{"formula": "TiCoCuAl", "sg": "P4mm, No. 99", "case": "-0.5% uniaxial deformation along [100]", "xc": "PET-OMAD-S (machine-learned potential)", "energy relative to the unstrained cell [meV/atom]": 0.119, "uniaxial stress, positive in tension [GPa]": -0.600}
{"formula": "Ba₂SrV₂O₆", "sg": "I4/mmm, No. 139", "xc": "PBE+U", "formation energy [eV per atom]": -2.83}
{"formula": "Hf₂CN", "sg": "R3̄m, No. 166", "case": "under biaxial strain of +0.5% in the (0001) plane", "xc": "MACE-MPA-0 (machine-learned potential)", "volume [Å³ per atom]": 12.0}
{"formula": "HfCrN₂", "sg": "P4/mmm, No. 123", "case": "lattice fixed to that of TiCrN₂", "xc": "r²SCAN", "density of states within about 0.2 eV of the Fermi level [states/eV per atom]": 0.252, "mean Fermi velocity [10⁵ m/s]": 7.445, "spin polarisation near the Fermi level [%]": -6.74, "largest spin moment on one atom [μB]": 2.526}
{"formula": "Na2BiSbO6", "sg": "R3", "case": "+2% biaxial strain in the (0001) plane", "xc": "MACE-MPA-0 (machine-learned potential)", "volume [Å³ per atom]": 14.5}
{"formula": "Bi2Sb2SeTe5", "sg": "Cm", "xc": "PET-MAD-S 1.6+D3(BJ) (machine-learned potential)", "formation energy [eV per atom]": -0.24}
{"formula": "H₄FePtO₄", "sg": "P2/m, No. 10", "case": "lattice fixed to that of H₄FeNiO₄", "xc": "HSE", "magnetic moment [μB per atom]": 0.20}
{"formula": "Al₄PAs₃", "sg": "Cm, No. 8", "xc": "LDA", "remark": "doubtful: it includes the strain energy of another functional's geometry", "formation energy [eV per atom]": -0.49}